Simulation summary

At the DFT (r2SCAN) level, ScAl (space group Pm-3m) (remark: not checked against measurements) shows a bulk ballistic conductance per area at 300 K (along [010]) of 0.379 ×10¹⁵ S/m². At the RPBE on rescaled r2SCAN geometries level, AuAl2 (space group Fm-3m) (remark: not checked against measurements) shows a bulk ballistic conductance per area at 300 K (along [10-1]) of 0.698 ×10¹⁵ S/m². At the PBEsol + non-self-consistent spin-orbit coupling on rescaled r2SCAN geometries level, NZr (space group Fm-3m, No. 225) (remark: not checked against measurements) shows a bulk ballistic conductance per area at 300 K (along [1-21]) of 1.15 ×10¹⁵ S/m².